Calculated properties

## Hf2B (Pmn21, No. 31)
DFT-r2SCAN results
formation energy from the elements: -0.52 eV atom⁻¹

## Na4Cu2Co2O5 (P42/mnm, No. 136)
r2SCAN+U results
formation energy from the elements: -1.06 eV atom⁻¹

## AgScS2 (C2, No. 5)
DFT-r2SCAN results
formation energy from the elements: -1.43 eV atom⁻¹

## Cu5O4F (Pma2)
DFT-r2SCAN results
formation energy from the elements: -0.85 eV atom⁻¹

## Al4GeC2 (Pnma, No. 62)
DFT-r2SCAN results
formation energy from the elements: 0.02 eV atom⁻¹

## MgSi2O5 (Pmmn, No. 59)
DFT-HSE06 results
formation energy from the elements: -2.65 eV atom⁻¹

## Ca3Ga3As4 (P21/m)
DFT-r2SCAN results
formation energy from the elements: -0.94 eV atom⁻¹

## GeNbO4 (P1, No. 1), NSP calculation
DFT-r2SCAN results
formation energy from the elements: -2.32 eV atom⁻¹

## Sr2In3N2 (Pmmn)
DFT-r2SCAN results
formation energy from the elements: -0.49 eV atom⁻¹

## Ga3Se4 (C2/m, No. 12)
r2SCAN+rVV10 results
formation energy from the elements: -0.67 eV atom⁻¹

## W3MnCo4B4 (Pm, No. 6)
DFT-r2SCAN results
formation energy from the elements: -0.32 eV atom⁻¹

## GeSiSe4 (Pmna, No. 53)
r2SCAN+rVV10 results
formation energy from the elements: -0.39 eV atom⁻¹